Calculated properties

When the (1 0 0) facet of tetragonal Pt2CuZn in I4/mmm (4.0 Å slab) is calculated with r²SCAN+SOC, the work function Φ is 5.12 eV.
When the (1 0 0) facet of monoclinic Ir2Co in C2/m (9.3 Å slab) is calculated with HSE06, the work function Φ is 4.91 eV.
When the (110) surface of CuZnAs in F-43m (8.1 Å film) is calculated with r²SCAN+rVV10 (remark: doubtful), the work function Φ is 4.58 eV.
We ran r²SCAN+SOC on a two-dimensional (2D) nanosheet of monoclinic SnSbTe3 in P21/m (1-layer) and found that its work function Φ is 4.91 eV.
We ran LDA on a (010) thin film of Ni5Si (≈11-Å-thick layer) (remark: doubtful) and found that its work function Φ is 4.36 eV.
When the (11-20) surface of TiNbC in R3m (7.7 Å film) is calculated with optPBE-vdW, the work function Φ is 3.57 eV.
We ran r²SCAN+SOC on the (1 0 0) facet of tetragonal ZrTiAs in I4/mmm (5.6 Å slab) and found that its work function Φ is 3.73 eV.
We ran HISS on the (1 1 0) facet of tetragonal VRh in P4/mmm (15.3 Å slab) and found that its work function Φ is 4.54 eV.
When the (10-10) facet of trigonal V4Au2CN in P-3m1 (12.6 Å slab) is calculated with PBEsol, the work function Φ is 3.83 eV.
When the (0 1 0) facet of orthorhombic NbW2Mo3 in Cmmm (9.5 Å slab) is calculated with r²SCAN+SOC, the work function Φ is 3.89 eV.
We ran HSE06 on the (010) surface of Ta3TiC3Si in Cm (4.6 Å film) and found that its work function Φ is 3.75 eV.
When the (11-20) surface of CrMoCN in P-3m1 (5.5 Å film) is calculated with r2SCAN (remark: doubtful), the work function Φ is 4.21 eV.
We ran r²SCAN+SOC on the (0 1 0) facet of monoclinic Sc3In2Se6 in C2/m (11.5 Å slab) and found that its work function Φ is 5.06 eV.
When the (010) surface of NaO3 in Imm2 (16.2 Å film) is calculated with rev-vdW-DF2, the work function Φ is 5.59 eV.
When the (1 0 0) facet of monoclinic Nb2W2Mo3 in C2/m (9.9 Å slab) is calculated with vdW-DF-cx, the work function Φ is 3.63 eV.
When the (0 0 1) facet of tetragonal CrNi2 in I4/mmm (10.7 Å slab) is calculated with HISS, the work function Φ is 4.21 eV.
When the (1 0 1) facet of tetragonal Nb4Mo in I4/m (8.8 Å slab) is calculated with optB88-vdW, the work function Φ is 3.32 eV.
When the (11-20) facet of rhombohedral NaZrS2 in R-3m (5.4 Å slab) is calculated with HSE06 (remark: doubtful), the work function Φ is 3.51 eV.
We ran r2SCAN on the (10-10) facet of hexagonal Mg2Ni3In in P63/mmc (8.8 Å slab) and found that its work function Φ is 3.86 eV.
When the (100) surface of CaLaZn in I4mm (5.4 Å film) is calculated with PBEsol, the work function Φ is 3.25 eV.
We ran HSE06 on the (1 0 1) facet of tetragonal Ti5AlSn2 in I4/mcm (11.5 Å slab) and found that its work function Φ is 3.82 eV.
We ran r²SCAN+rVV10+SOC on the (1 1 0) facet of monoclinic BaPt2Sb2 in C2/m (4.8 Å slab) and found that its work function Φ is 3.23 eV.
When the (11-20) facet of rhombohedral AuSn2Sb in R3m (6.2 Å slab) is calculated with r²SCAN+rVV10, the work function Φ is 4.40 eV.
When the (11-20) facet of hexagonal TaMo2CN2 in P-6m2 (5.8 Å slab) is calculated with optB88-vdW, the work function Φ is 4.66 eV.
We ran HSE06 on the (0001) facet of rhombohedral Ta2Nb5 in R-3m (13.3 Å slab) and found that its work function Φ is 3.86 eV.
When a (110) thin film of Ta2S3 (≈11-Å-thick layer) is calculated with r2SCAN, the work function Φ is 3.40 eV.
When the (110) surface of Ba2SrIn in I-4 (10.0 Å film) is calculated with MS-B86bl, the work function Φ is 2.20 eV.
We ran HSE06 on the (1 1 0) facet of cubic GdCu2In in Fm-3m (4.6 Å slab) and found that its work function Φ is 3.14 eV.
When the (110) surface of OsSi2 in Cmce (9.5 Å film) is calculated with r²SCAN+rVV10 (remark: doubtful), the work function Φ is 4.94 eV.
When the (1 1 0) facet of tetragonal La8Zn in I4/mmm (22.6 Å slab) is calculated with vdW-DF, the work function Φ is 1.98 eV.
When the (110) surface of SrYO in C2/m (7.8 Å film) is calculated with PBEsol, the work function Φ is 2.55 eV.
When the (1 0 0) facet of tetragonal Y2HfGa2 in P4/mbm (18.2 Å slab) is calculated with HSE06, the work function Φ is 3.16 eV.